Compound  Symmetry  System  Method  Remark  Result  experimental value
Mo0.85Ru0.15S2  R3m  random alloy  r²SCAN+rVV10  -  cell volume per atom 18.0 A^3/atom  -
α-quartz SiO₂  -  B-P pair (B(Si)–P(Si))  r2SCAN  -  (1+/0) CTL above the VBM 0.12 eV  -
Ho₂Si₄CN₆  P2₁/c  Ho-site Zr, site 4e at 0.16 0.09 0.42  r²SCAN with HSE06 band edges  further charges may be stable; 4f levels left out  (1+/0) CTL above the VBM 3.28 eV; (1+/0) CTL below the CBM 1.14 eV; (0/1−) CTL above the VBM 4.01 eV; (0/1−) CTL below the CBM 0.42 eV  -
Sr(H2SO4)(HSO4)2  P-1  -  r²SCAN+rVV10  -  E_form -1.61 eV/atom  -
Ti₃V₂O₉(1 0 0) surface  C2/c  outermost layer O, subsurface Ti  r²SCAN+U  -  magnetic moment within the atomic spheres of the uppermost V atoms 1.38 Bohr magnetons  -
BaLa2O4  Fd-3m  La on Ba's site  r²SCAN with HSE06 band edges  further charges may be stable  no. of unpaired e⁻ (charge +1) 0.00; no. of unpaired e⁻ (charge 0) 1  -
α-MgSO₄  -  Mg interstitial  HSE06  further charges may be stable  (2+/0) CTL above the VBM 4.85 eV; (2+/0) CTL below the CBM 2.94 eV  -
TaIrSe4  Cm  -  r²SCAN+rVV10  -  calculated band gap 0.53 eV  -
anti-Ruddlesden-Popper Sr₄P₂O(1 1 0) surface  -  outermost layer half a layer of Sr, subsurface Sr₂P₂O  r²SCAN+rVV10  -  offset of the empty surface band minimum below the bulk CBM 0.33 eV; scalar surface stress ½ Tr f (positive if tensile) 0.5 N/m  -
YScO₂Se  P2₁/m  Y-site Mg  r²SCAN with HSE06 band edges  further charges may be stable  ZPL energy for electron capture by the 0 charge state 2.72 eV; Franck-Condon shift dFC for capture of an electron by a center of charge 0 0.65 eV; mean phonon energy Eph for capture of an electron by the 0 charge state 28 meV; lower-bound Huang-Rhys factor for capture of an electron by the defect with charge 0 23.2; classical barrier for nonradiative electron capture in the 0 charge state 1.63 eV; PL band maximum ħω_max for radiative capture of a CBM electron in charge state 0 2.07 eV  -
AuBe5-type ZrNi₅(1 1 1) surface  F4̄3m  outermost layer 3 Ni, subsurface Zr  r2SCAN  -  workfunction 4.83 eV  -
RbNa₂NiO₂(1 0 0) surface  I4/mmm  outermost layer RbNa₂NiO₂, subsurface RbNa₂NiO₂, from the bulk band edges  HSE06  -  electron affinity (EA) 0.40 eV  -
ZnRh₂Se₄  Fd3̄m  antisite Zn on the Se sublattice  r²SCAN with HSE06 band edges  further charges may be stable  no. of unpaired e⁻ (charge +1) 1; no. of unpaired e⁻ (charge 0) 2  -
MgO  Fm-3m  Mn on Mg's site  HSE06  -  FWHM at 300 K of the luminescence from electron capture by a centre of charge +1 0.92 eV  -
α-Si₃N₄  -  Si-site Ba, site 6c at 0.08 0.51 0  HSE06  -  (0/1−) CTL above the VBM 2.81 eV; (0/1−) CTL below the CBM 3.32 eV; (1−/2−) CTL above the VBM 2.85 eV; (1−/2−) CTL below the CBM 3.28 eV  -
Ca5SeS4  C2/m  interstitial S  r²SCAN with HSE06 band edges  -  luminescence band width at 300 K for capture of a hole by the defect with charge -2 0.62 eV  -
CrRh₃(1 1 0) surface  Pm3̄m  outermost layer half a layer of Rh, subsurface CrRh  r2SCAN  -  magnetic moment within the atomic spheres of the uppermost Cr atoms 3.06 Bohr magnetons  -
4H-SiC  P6₃mc  C-site Ge, site 2b at 1/3 2/3 0.44  HSE06  -  (2+/1+) CTL above the VBM 0.04 eV; (2+/1+) CTL below the CBM 3.10 eV; (1+/0) CTL above the VBM 0.43 eV; (1+/0) CTL below the CBM 2.71 eV  -
low-pressure Mg₃BN₃  -  -  r2SCAN  -  E_form -1.04 eV/atom  -
CuV₂O₆(0 1 1) surface  P1̄  outermost layer O, subsurface V  r2SCAN  -  scalar surface stress ½ Tr f (positive if tensile) -0.1 N/m  -
diamond cubic Si  -  Al-Pt pair (Al(Si)–Pt(Si))  HSE06  -  E_bind (Al(Si)′ + Pt(Si)•• -> (Al(Si)-Pt(Si))•, positive if bound) 1.23 eV; E_bind (Al(Si)′ + Pt(Si)• -> (Al(Si)-Pt(Si))×, positive if bound) 0.94 eV; E_bind (Al(Si)′ + Pt(Si)× -> (Al(Si)-Pt(Si))′, positive if bound) 0.67 eV  -
4H-ZnS(112̄0) surface  -  outermost layer ZnS, subsurface ZnS, from the bulk band edges  HSE06  -  electron affinity (EA) 3.36 eV  ZnS (phase not stated): electron affinity = 3.8 eV
Ba₃Nb₀.₅As₁.₅O₈  R3̄m  random-alloy phase  r2SCAN  -  mean nearest-neighbor Nb–O bond distance 1.84 Å; mean nearest-neighbor As–O bond distance 1.70 Å  -
Mo₂MnB₂(2 0 1) surface  P4/mbm  outermost layer B, subsurface Mo  r2SCAN  -  scalar surface stress ½ Tr f (positive if tensile) 3.0 N/m  -
Mn₅GaSe₈(1 1 1) surface  F4̄3m  outermost layer half a layer of Se, subsurface Se and 3 Mn  r2SCAN  -  workfunction 5.42 eV  -
Ge3Si  P-4m2  (101) surface, ending in half a plane of Ge over GeSi, from the bulk band edges  r2SCAN  -  electron affinity (EA) 4.27 eV  -
Sc₂S₃  Fddd  interstitial Sc (Scᵢ) diffusion, ion charge: 3, path: the easiest  HSE06 on a learned potential's paths  -  migration energy 2.09 eV  -
KPbAsF₆  P3  -  r²SCAN+rVV10  -  hull distance 52 meV atom⁻¹; cohesive energy per atom 3.93 eV/atom; D_calc 5.21 g/cm³; energy of formation including the spin-orbit interaction -2.510 eV/atom  -
Si5O(PO4)6  R-3  interstitial Cu, in the growth that favours it most  r²SCAN with HSE06 band edges  -  defect formation energy at mid-gap 2.52 eV  -
Na₂MgSi₅O₁₂ clinopyroxene  -  antisite Mg on the Si sublattice, site 2f at 0.5 0.85 0.25  r²SCAN with HSE06 band edges  further charges may be stable  no. of unpaired e⁻ (charge -1) 1; no. of unpaired e⁻ (charge -2) 0.00  -
stibioclaudetite (SbAsO₃)  -  self-localized hole  r²SCAN+rVV10  -  trapping energy E_trap 0.41 eV; level position above the VBM 1.38 eV; energy cost of the lattice distortion 0.97 eV; hopping barrier 0.20 eV  -
Li₈TaNb₇O₂₄(101̄0) surface  R3  outermost layer 4 O, subsurface Li₄Nb₄O₄, from the bulk band edges  r2SCAN  -  E_vac − E_VBM 7.72 eV  -